DFT results

formula  space group  system  functional  mean density of states in a window of roughly ±0.4 eV centred on EF [states/eV per atom]
zirconium titanium tungsten silicide (Zr3TiWSi3)  P-6c2, hexagonal  -  BLYP  0.627
Mg-Ir-Ga compound Mg2Ir2Ga  P4/mbm, tetragonal  neutral Mg vacancy, periodic cell with 40 atoms  HSE06  0.126